When the point defect Fe_{Al} in α-aluminium oxide (charge +1, spin 1, about C1 symmetry, nucleus: Al with 6 O at 1.84 to 1.99 Å, 2.81 Å from the atom with the most spin) is calculated with DD-PBE0 on HSE06 geometries (remark: the isotropic part lacks core polarization), the isotropic ²⁷Al hyperfine coupling a is 5.63 MHz and the axial ²⁷Al hyperfine coupling b (A∥ = a + 2b) is 1.16 MHz.